Q: What does PBEsol on HSE06 geometries give for a Mg–F defect pair (Mg$_{Al}$–F$_{O}$) in theta-Al$_2$O$_3$ (charge -1, spin 1/2, on the O site with 3 Al at a mean 1.83 Å and the Al site with 6 O at a mean 1.93 Å, about C1 symmetry, nucleus: Al with 6 O at 1.78 to 2.04 Å, 3.23 Å from the atom with the most spin) (remark: this charge is never the stable one)?
A: The ²⁷Al nuclear quadrupole coupling constant (NQCC) is -7.68 MHz and the atomic spin population (Voronoi partitioning) is 0.014 electrons.

Task: estimate the HSE06 result for O on N's site next to S on N's site in wurtzite AlN [P63mc] (charge +1, spin 1/2, about C1 symmetry, nucleus: Al with 4 N at 1.88 to 1.91 Å, 3.25 Å from the atom with the most spin) (remark: this charge is never the stable one).
Answer: ²⁷Al nuclear quadrupole coupling constant (NQCC) -1.56 MHz, quadrupolar asymmetry parameter η$_Q$ 0.54, atomic spin population (Voronoi partitioning) 0.010 electrons, integrated s spin density inside the atomic PAW sphere 0.003 electrons, spin-up minus spin-down p occupation in the atom's PAW sphere 0.003 electrons and d contribution to the site's PAW-sphere spin magnetisation 0.001 electrons